wurtzite CdSe (P63mc), Ge on Cd's site / r²SCAN+rVV10 (remark: this charge state isn't settled) / d_min(Ge–Se), q = +2 2.40 Å / Δr(Ge) from the lattice site, q = +2 0.01 Å
zincblende SeZn, Ge substituting for Zn / r²SCAN / d_min(Ge–Se), q = +2 2.40 Å / Δr(Ge) from the lattice site, q = +2 0.01 Å